Calculated properties

We ran HSE06 on Sn_Ga with added H near the a-HfO2/a-InGa3Zn2O8 interface (in the amorphous InGa3Zn2O8, 1.4 Å away from interface 1) (remark: one site in one model; the passivant doesn't stay bonded at the defect; this method missed its lab check) and found that its isotropic 119Sn hyperfine splitting constant of the atom bearing the most spin density, in the +1 charge state is -14548.3 MHz.